DFT results

Q: What does PBEsol give for Ba2AuCu (space group No. 160) (+2.4% uniaxial strain along [1-100])?
A: The calculated E_gap is 0.0 eV.

Q: What does PET-OMat-S (machine-learned potential) give for Cu4Si2Te5S (space group No. 8)?
A: The polycrystalline transverse sound velocity is 2.094 km/s and the elastic-constant Debye temperature T_D is 238.7 K.

Task: estimate the vdW-DF2 result for Ba2HFI2 (space group No. 115).
Answer: hole effective mass m_h* harmonically averaged over directions 1.825 m₀, VRH shear modulus G 13.78 GPa, VRH Young's modulus 35.17 GPa, elastic modulus C11 50.99 GPa and elastic modulus C12 20.41 GPa

Task: estimate the HSE06+D3 result for ScI3 (space group R-3) (+1.5% biaxial strain in the (0001) plane) (remark: without LO-TO splitting).
Answer: top zone-centre optical mode 256 cm⁻¹

Q: What does r2SCAN give for stannite Cu2CdGeTe4?
A: The volume per atom is 29 Å³ per atom.

Q: What does PET-OMat-S (machine-learned potential) give for Pt2InF8 (space group No. 12) (+3% biaxial strain in the (010) plane)?
A: The volume per atom is 17 Å³ per atom.

Q: What does r2SCAN give for Na2HgSiSe4 (space group I-42m)?
A: The static dielectric constant is 11.

Task: estimate the r2SCAN result for Cu3TaSeS2Te (space group Cm).
Answer: volume per atom 23 Å³ per atom

Q: What does PBEsol give for Ca2AlGeP (space group P21/m)?
A: The calculated E_gap is 0.0 eV.

Task: estimate the r2SCAN result for Sn4SSe3 (space group R-3m) (on the lattice of Pb4SSe3) (remark: without LO-TO splitting).
Answer: top zone-centre optical mode 182 cm⁻¹

Task: estimate the MACE-MPA-0 (machine-learned potential) result for ZnTiO3 (space group No. 36).
Answer: volume per atom 11 Å³ per atom

Q: What does r2SCAN give for NbW3Ti2C3 (space group P3m1)?
A: The phonon-induced electrical resistivity parallel to the basal plane at 300 K is 32.08 micro-ohm cm, the phonon-limited resistivity along the c axis at 300 K is 29.31 micro-ohm cm, the λ is 0.427 and the electron MFP at 300 K is 6.480 nm.

Task: estimate the r2SCAN result for VNb2Mn3 (space group No. 123) (on the lattice of TaNb2Mn3) (remark: without LO-TO splitting).
Answer: top zone-centre optical mode 322 cm⁻¹

Task: estimate the PET-OMat-S (machine-learned potential) result for Cd5Hg2S6Se (space group No. 44) (-2% uniaxial strain along [100]).
Answer: volume per atom 27 Å³ per atom

Task: estimate the rVV10 result for Cu2VTeS3 (space group Cm) (remark: without LO-TO splitting).
Answer: top zone-centre optical mode 446 cm⁻¹

Task: estimate the r²SCAN+rVV10 result for W2SnSe4STe (space group No. 8).
Answer: E_f -0.3 eV atom⁻¹

Task: estimate the HSE06 result for wurtzite-stannite Cu2CdSiSe4 (+3% uniaxial strain along [010], other dimensions held).
Answer: average nearest-neighbor distance 2.386 angstrom, smallest first-neighbour distance of selenium 2.305 angstrom and d_max from Se to its first coordination shell 2.704 angstrom

Task: estimate the rVV10 result for ordered MgIn0.5Ga0.5 (space group No. 123) (remark: doubtful).
Answer: ⟨v_F⟩ 10.36 10⁵ m/s

Q: What does HSE06 give for SiC (space group No. 12) (-3.6% uniaxial strain along [100])?
A: The calculated direct gap E_g,dir is 1.383 eV, the strain energy is 19.80 meV per atom and the longitudinal stress in uniaxial tension (+) or compression (−) is -16.50 GPa.
When unstrained SiC (3C, F-43m) is measured, the smallest direct gap is 6.0 eV (298 K).

Task: estimate the HSE06 result for NbWSiC3 (space group No. 156) (+0.8% biaxial strain in the (10-10) plane).
Answer: electronic density of states near the Fermi level (within about 0.2 eV) 0.286 states/eV per atom, strain energy 2.431 meV per atom and mean in-plane stress σ_∥ (positive = tensile) 3.873 GPa

Q: What does r²SCAN+SOC give for Na2PtS2 (space group No. 71)?
A: The hole effective mass m_h* harmonically averaged over directions is 1.177 m₀.

Task: estimate the PBEsol+DMFT result for Mn3B4 (space group Immm).
Answer: maximum PM-phase persistent d-shell moment 1.506 μB, max. d-shell μ_inst 2.355 μB and mass enhancement m*/m 3.905

Q: What does r2SCAN give for PtMn (space group No. 123) (-0.8% uniaxial strain along [001])?
A: The density is 14.07 g cm⁻³, the average nearest-neighbor distance is 2.713 angstrom, the smallest first-neighbour distance of platinum is 2.713 angstrom, the d_max from Pt to its first coordination shell is 2.850 angstrom and the average transverse strain is 0.336 %.

Q: What does r2SCAN give for ordered In0.6Al0.4As (space group No. 160) (+3% uniaxial strain along [0001])?
A: The strain energy is 8.045 meV per atom and the longitudinal stress in uniaxial tension (+) or compression (−) is 3.288 GPa.

Task: estimate the r²SCAN+D3(BJ) result for HfSn3S3Se5 (space group No. 156) (+1.5% uniaxial strain along [11-20], other dimensions held).
Answer: minimum optical phonon frequency ω_min at the Γ point (imaginary modes negative) 13.99 cm⁻¹

Task: estimate the optB88-vdW result for Ta3HfW2 (space group No. 123).
Answer: electronic density of states near the Fermi level (within about 0.2 eV) 1.042 states/eV per atom

Task: estimate the rVV10 result for rock-salt SrO (space group Fm-3m).
Answer: highest Γ-point phonon frequency of the simulation cell 312.9 cm⁻¹

Q: What does HSE06 give for In2GaAl3Sb6 (space group No. 156)?
A: The calculated direct gap E_g,dir is 0.598 eV.

Task: estimate the rev-vdW-DF2 result for HfRu2Ge (space group Fm-3m).
Answer: volume per atom 15 Å³ per atom

Task: estimate the LDA result for GaAl2As3 (space group Immm).
Answer: electronic density of states near the Fermi level (within about 0.2 eV) 0.472 states/eV per atom

Task: estimate the HISS result for MgCdPt2In2 (space group No. 115).
Answer: electronic density of states near the Fermi level (within about 0.4 eV) 0.360 states/eV per atom and energy relative to the composition-weighted average of MgPtIn and CdPtIn in their F-43m forms -2.901 meV per atom

Q: What does optB88-vdW give for ZrTiSi (space group No. 139) (remark: doubtful: it includes the strain energy of another functional's geometry)?
A: The E_f is -0.7 eV atom⁻¹.